First-principles data

Formula	Case	Theory	Remark	Isotropic ⁶⁹Ga hyperfine coupling [MHz]	Principal ⁶⁹Ga hyperfine value (smallest in size) [MHz]	Principal ⁶⁹Ga hyperfine value (middle in size) [MHz]	Principal ⁶⁹Ga hyperfine value (largest in size) [MHz]
a-Ga2O3	Ga atom (neighbours O at 1.80, 1.82, 1.83 and 1.85 Å; nearest metal Ga at 3.01 Å; 4.52 Å from the defect) at interstitial H (charge 0; as unbonded H; nearest metals Ga at 2.4 Å, Ga at 2.7 Å, Ga at 2.8 Å, Ga at 2.9 Å and Ga at 3.0 Å)	HSE06 on r²SCAN geometries	a learned potential made the glass; this method's Ga and In couplings were 30 to 70% too small in two measured radicals; the isotropic part lacks core polarization; this form is never the stable one in HSE06	11.9	10.6	10.7	14.6
a-InGaZnO4	Ga atom (neighbours O at 1.82, 1.88 and 1.90 Å; nearest metal Zn at 2.80 Å; 3.0 Å from the defect) with the most spin in its sphere at an O vacancy holding one H (charge 0; as H on metal; the missing O was bonded to 2 Ga and 1 Zn; nearest metals Ga at 1.9 Å, Zn at 2.5 Å, Ga at 2.9 Å, Ga at 3.0 Å and In at 3.6 Å)	r²SCAN	not checked against measurements; a learned potential made the glass; this method's Ga and In couplings were 30 to 70% too small in two measured radicals; the isotropic part lacks core polarization; this form is never the stable one in HSE06	2130	2054	2056	2279
Ga-Zn-O in the amorphous phase (Ga:Zn at. ratio 5:1)	Ga atom (neighbours O at 1.86, 1.92, 1.92, 2.04 and 2.13 Å; nearest metal Zn at 3.02 Å; 4.85 Å from the defect) at an O vacancy (charge +1; the missing O was bonded to 3 Ga; nearest metals Ga at 1.6 Å, Ga at 2.7 Å, Ga at 2.8 Å, Ga at 3.1 Å and Ga at 3.4 Å)	r²SCAN	not checked against measurements; a learned potential made the glass; this method's Ga and In couplings were 30 to 70% too small in two measured radicals; the isotropic part lacks core polarization; this form is never the stable one in HSE06	68.6	66.6	66.9	72.4